orthorhombic (Pca2_1) Hf₀.₅Zr₀.₅O₂(001) ferroelectric capacitor with Mo-terminated MoN(0001) electrodes at zero bias, 8 cation layers thick, ordered alloy, NiAs-type MoN strained to match the film, abrupt interfaces, single domain, polarization relative to cubic fluorite by r²SCAN+rVV10 (remark: the same calculation in HSE06 missed its lab check; the electrode is strained by up to 8.1%) => n-type SBH (polarization away from the interface) 1.35 eV, electron Schottky barrier height with polarization pointing toward the interface 2.10 eV, hole Schottky barrier height with polarization pointing away from the interface 3.26 eV, hole barrier height for polarization directed toward the interface 2.52 eV
short-circuited TiB₂/wz-AlN/TiB₂ heterostructure (B-terminated electrodes, all layers (0001)-oriented), 8 cation layers thick, AlB₂-type TiB₂ strained to match the film, abrupt interfaces, single domain by LDA on r²SCAN+rVV10 geometries (remark: the same calculation in HSE06 missed its lab check) => n-type SBH (polarization away from the interface) 1.74 eV, electron Schottky barrier height with polarization pointing toward the interface 2.90 eV, hole Schottky barrier height with polarization pointing away from the interface 2.61 eV, hole barrier height for polarization directed toward the interface 1.46 eV